{"formula": "gas-phase dissociation SnCl2(OiPr) → SnCl2 + OiPr", "xc": "B2GP-PLYP-D3(BJ)//ωB97X-D3(BJ)", "remark": "not checked against measurements", "bond dissociation energy D_0 [eV]": 1.42}
{"formula": "the gas-phase dissociation InBr2I → InBrI + Br", "xc": "r2SCAN-D4//ωB97X-D3(BJ)", "remark": "not checked against measurements", "bond dissociation energy D_0 [eV]": 3.10}
{"formula": "the gas-phase dissociation WO2F2 → WO2F + F", "xc": "PBE0-D3(BJ)//ωB97X-D3(BJ)", "remark": "not checked against measurements", "bond dissociation energy D_0 [eV]": 5.97}
{"formula": "gas-phase dissociation B(CH2Ph)Cl2 → BCl2 + CH2Ph", "xc": "r2SCAN-D4//ωB97X-D3(BJ)", "remark": "not checked against measurements", "bond dissociation energy D_0 [eV]": 3.55}